We ran PBEsol on the (010) surface of HfTiN2 (space group Pmmn) (8.7 Å film) and found that its work function Φ is 2.46 eV. When the (100) surface of AgBiSF2 (space group Cmcm) (7.6 Å film) is calculated with PBEsol, the calculated Eg^dir is 2.659 eV. We ran r²SCAN+SOC on a neutral Mg vacancy (next to 12 Mg) in CaMg14Hf (space group P-6m2) (32-atom cell, from the pure elements) (remark: doubtful: it includes the strain energy of another functional's geometry) and found that its energy of formation is 0.91 eV. When LiO2Cl (space group No. 138) is calculated with HSE12s, the calculated Eg^dir is 4.813 eV.